First-principles data

formula, case, theory, remark, result
CH3C(CH)CH2 adsorbed on Al-terminated Al3Ta(110), -, optB88-vdW//rev-vdW-DF2, the same calculation in rev-vdW-DF2 missed its lab check, formation energy (against CH4(g) and H2(g)) 3.67 eV
nitrogen substituting for oxygen in amorphous gallium zinc oxide with Ga:Zn = 1:5, "first shell of the O site before the defect is introduced: Ga at 1.81 Å, Zn at 1.86 and 1.92 Å", DFT-HSE06, "a learned potential made the glass; not checked against measurements, and a related check on crystals missed; one site in one model", "reaction energy of filling the O vacancy (negative if favourable) (from ½N2, charge 0 when empty and -1 when filled, Fermi level at the conduction band minimum) 0.58 eV; reaction energy of filling the O vacancy (negative if favourable) (from ½N2, charge +2 when empty and -1 when filled, Fermi level at the conduction band minimum) 0.53 eV"